formula & space group & functional & formation energy [eV/atom] \\
\hline
Sn$_{2}$Bi$_{2}$Se$_{5}$ & P$\bar{3}$m1, No. 164 & r²SCAN+rVV10 & -0.44 \\